PBEsol gives FePd₇ (Fm3̄m, No. 225) a lowest optical phonon at the zone centre (negative if imaginary) of 72.20 cm⁻¹.
In the lab, CdGa2S4 (phase not stated) shows a Debye temperature of 394 K (100 K, calorimetric, effective value from heat capacity at the stated temperature). PBEsol gives defect chalcopyrite cadmium gallium sulfide (I4̄, No. 82) an elastic constant C33 of 58.53 GPa, an elastic constant C44 of 34.16 GPa, a Poisson's ratio (Hill average) of 0.266, a longitudinal speed of sound in a polycrystal of 4.195 km/s, a transverse speed of sound in a polycrystal of 2.367 km/s and an elastic Debye temperature of 279.2 K.
PBEsol+D3(BJ) gives B1 cadmium monosulfide (uniaxial ε_[111] = +1%, ε_⊥ = 0) an energy relative to the unstrained cell of 0.657 meV/atom and a uniaxial stress, positive in tension of 1.369 GPa.
HSE06+D3(BJ) gives AuAsTe (Cm) a volume of 22.7 Å³/atom.
r²SCAN predicts that ordered AlP₀.₅Sb₀.₅ (Cm, No. 8) (lattice parameters set to Ga₂PSb values) (remark: without LO-TO splitting) has a top optical phonon of 428 cm-1.
LDA predicts that SnAl₂Se (I4̄2d, No. 122) has an elastic constant C33 of 81.00 GPa, an elastic constant C44 of 35.20 GPa, a Poisson's ratio (Hill average) of 0.281, a longitudinal speed of sound in a polycrystal of 4.739 km/s, a transverse speed of sound in a polycrystal of 2.617 km/s and an elastic Debye temperature of 293.7 K.
PET-MAD-S 1.6+D3(BJ) (machine-learned potential) predicts that SnS₂ (stannic sulfide) (R3̄m, No. 166) (under uniaxial strain of +4.5% in the [11̄00] direction) has a volume of 23.4 Å³/atom.
WC predicts that CdMg3S3Se (Pmm2) has an elastic Debye temperature of 266.4 K.
r²SCAN predicts that AlPd₂Ta (P4/mmm, No. 123) (+1% (001) biaxial strain) has a lowest optical phonon at the zone centre (negative if imaginary) of 115.8 cm⁻¹.
r²SCAN predicts that Fr₃AtI₂Br₃Cl₃ (Cm, No. 8) has a mean distance from I to its 2 nearest neighbours of 2.642 Å and a mean distance from At to its 2 nearest neighbours of 2.708 Å.
PBEsol gives CuAg₂AsSe₄ (I4̄, No. 82) a shear modulus (Hill average) of 14.38 GPa, a Young's modulus (Hill average) of 40.02 GPa, an elastic constant C11 of 77.23 GPa, an elastic constant C12 of 58.25 GPa, an elastic constant C13 of 55.25 GPa and an elastic constant C33 of 67.41 GPa.
r2SCAN+D3(BJ)-ATM gives Sc₃Rb₃Te₄Se₂ (C2/m, No. 12) a hole mass (harmonic mean over directions) of 0.356 m_e and an energy of mixing from RbScTe2 and RbScSe2 in the R-3m structure of 14.68 meV/atom.
SCAN0 gives Ca2BiI (R-3m) a calculated smallest direct gap of 2.529 eV.
r²SCAN predicts that AlB₂As₃ (I4̄m2, No. 119) (pressure: 2.5 GPa) has a calculated smallest direct gap of 0.918 eV.
r²SCAN predicts that Cu₂Ag₃V (P4/mmm, No. 123) (remark: not the ground state; doubtful) has a resistivity times mean free path, ρλ (along c) of 15.15 10⁻¹⁶ Ω m².
r²SCAN gives In₂ScN₃ (Imm2, No. 44) a static permittivity of 11.8.
r2SCAN+rVV10 gives Mg₃BaO₄ (Cmmm, No. 65) a mean electron mass of 0.32 m_e.
BEEF-vdW predicts that ZrMoGe2Sb2 (P4mm) has a density of states within about 0.2 eV of the Fermi level of 0.412 states/eV per atom.
HSEsol predicts that half-Heusler SnAuSc (F4̄3m, No. 216) has a calculated band gap of 0.30 eV.
PBEsol+DMFT gives MoCs₂OBr₅ (I4mm, No. 107) (+3% (001) biaxial strain) a calculated band gap of 1.08 eV.
PBEsol gives Zn₃PdY₃Si₂ (P6̄2m, No. 189) a bulk modulus of 95 GPa.
When Ru3Nb (phase not stated) is measured, the band gap is 0 eV (a metal, no gap). r²SCAN gives Ru₃Nb (Pmm2, No. 25) a calculated band gap of 0.00 eV.
r²SCAN predicts that ordered Cd₀.₇₅Zn₀.₂₅Se (Amm2, No. 38) has a volume of 27.2 Å³/atom.
r²SCAN gives YNi2SiP (I4mm) a lowest optical phonon at the zone centre (negative if imaginary) of 150.6 cm⁻¹.